Simulation summary

| Formula | Symmetry | System | Functional | Remark | Formation enthalpy [eV] |
|---|---|---|---|---|---|
| Ca4MgAg | #123 | neutral antisite Mg on the Ca sublattice (4-fold site), 24-atom supercell, referenced to the pure elements | r²SCAN | - | 0.17 |
| PbCdSn2Se4 | P-1 | neutral Pb-on-Se antisite (next to 2 Cd, 1 Pb and 3 Sn), 32-atom cell, from the pure elements | LDA | doubtful: it includes the strain energy of another functional's geometry | 2.03 |
| ScHf3Pt12 | #123 | neutral Pt-site vacancy (site 2 of 5), 32-atom supercell, referenced to the pure elements | r²SCAN | - | 2.41 |
| Y4GaAsS2 | #10 | neutral antisite Ga on the S sublattice (site 1 of 2), 32-atom supercell, referenced to the pure elements | r2SCAN+D3(BJ) | - | 4.34 |
| In3AlAs4 | #115 | neutral As-site vacancy (next to 2 Al and 2 In), 32-atom supercell, referenced to the pure elements | SevenNet-l3i5 (machine-learned potential) | - | 2.75 |
| W2S3Se | #44 | neutral S-site vacancy (site 1 of 3), 24-atom supercell, referenced to the pure elements | r2SCAN+D3(BJ) | - | 3.72 |
| LiScNiSi | #216 | neutral antisite Li on the Si sublattice, 32-atom supercell, referenced to the pure elements | PBEsol | - | 3.43 |
| Pd6CuGa | #123 | neutral Pd-site vacancy (site 1 of 2), 32-atom supercell, referenced to the pure elements | r²SCAN | - | 1.09 |
| HgSnS | #2 | neutral S-site vacancy, 36-atom supercell, referenced to the pure elements | r²SCAN | doubtful: it includes the strain energy of another functional's geometry | 1.56 |
| Mg2InGa | #123 | neutral antisite In on the Mg sublattice, 32-atom supercell, referenced to the pure elements | LDA | doubtful: it includes the strain energy of another functional's geometry | 0.21 |
| SnSi6C7 | #146 | neutral C self-interstitial, 28-atom supercell, referenced to the pure elements | LDA | doubtful: it includes the strain energy of another functional's geometry | 5.46 |
| Ga7P4As3 | #8 | neutral antisite As on the P sublattice (site 2 of 4), 42-atom supercell, referenced to the pure elements | PBEsol | - | 0.18 |
| Ta2W4Mo | #8 | neutral antisite Mo on the Ta sublattice (next to 1 Mo, 2 Ta and 5 W), 28-atom supercell, referenced to the pure elements | r²SCAN | - | 0.05 |
| Rb2LiCdF6 | #225 | neutral antisite Li on the Cd sublattice, 40-atom supercell, referenced to the pure elements | mBEEF | doubtful: it includes the strain energy of another functional's geometry | 1.95 |
| VW2CN2 | P-6m2 | neutral V vacancy, 24-atom cell, from the pure elements | optB88-vdW | doubtful: it includes the strain energy of another functional's geometry | 2.61 |
| Ga6Al2P5As3 | #6 | neutral P self-interstitial, 32-atom supercell, referenced to the pure elements | TM | doubtful: it includes the strain energy of another functional's geometry | 2.59 |
| Ba2SrV2O8 | R-3m | neutral O interstitial, 26-atom cell, from the pure elements | PBEsol | - | 3.32 |
| GeSi4C5 | #5 | neutral C-site vacancy (site 3 of 3), 40-atom supercell, referenced to the pure elements | PET-OMAD-S (machine-learned potential) | - | 2.46 |
| Sr2SnGe2 | P4/mbm | neutral Sr interstitial, 30-atom cell, from the pure elements | PET-MAD-S 1.6 (machine-learned potential) | doubtful: the cell's symmetry or starting geometry may have kept it from a lower structure | 2.04 |
| W2MoSe2Te4 | #156 | neutral W-site vacancy (next to 6 Se), 36-atom supercell, referenced to the pure elements | MACE-MPA-0 (machine-learned potential) | doubtful: it includes the strain energy of another functional's geometry | 2.51 |
| Sr2SnO4 | #55 | neutral Sr-site vacancy, 28-atom supercell, referenced to the pure elements | HSE06 | doubtful: it includes the strain energy of another functional's geometry | 9.16 |
| Ca2PdIn | #123 | neutral H interstitial defect, 32-atom supercell, referenced to the pure elements | r²SCAN | - | -0.42 |
| CaScS2 | #166 | neutral Ca-site vacancy, 28-atom supercell, referenced to the pure elements | r²SCAN | - | 1.63 |
| ZrSnS4 | #12 | neutral O interstitial defect, 36-atom supercell, referenced to the pure elements | LDA | doubtful: it includes the strain energy of another functional's geometry | -1.63 |
| HgGa2Se2Te2 | #5 | neutral Ar interstitial defect, 35-atom supercell, referenced to the pure elements | PET-OMAD-S (machine-learned potential) | - | 2.09 |
| Cu7Ge | #225 | neutral antisite Ge on the Cu sublattice (next to 12 Cu), 32-atom supercell, Ge-rich conditions | LDA | doubtful: it includes the strain energy of another functional's geometry | -0.12 |
| Sc2Au3In | #164 | neutral antisite In on the Sc sublattice (next to 8 Au, 3 In and 3 Sc), 36-atom supercell, referenced to the pure elements | r2SCAN+SOC | doubtful: it includes the strain energy of another functional's geometry | 1.76 |
| RuNiCu4Al6 | P4mm | neutral Al vacancy (site 6 of 6), 48-atom cell, from the pure elements | r²SCAN | - | 3.62 |
| Ti2IrRh9 | #123 | neutral Rh-site vacancy (site 2 of 4), 48-atom supercell, referenced to the pure elements | r2SCAN+SOC | doubtful: it includes the strain energy of another functional's geometry | 2.77 |
| NbRu5NiAl5 | #119 | neutral Ru-site vacancy (next to 6 Al, 2 Nb and 6 Ru), 24-atom supercell, referenced to the pure elements | vdW-DF-cx | doubtful: it includes the strain energy of another functional's geometry | 1.85 |
| Mo7Ni | #229 | neutral Mo-site vacancy (next to 8 Mo), 32-atom supercell, Mo-rich conditions | TM | doubtful: it includes the strain energy of another functional's geometry | 3.19 |
| MgScAu4Al2 | #166 | neutral antisite Au on the Al sublattice, 32-atom supercell, referenced to the pure elements | LDA | doubtful: it includes the strain energy of another functional's geometry | 0.15 |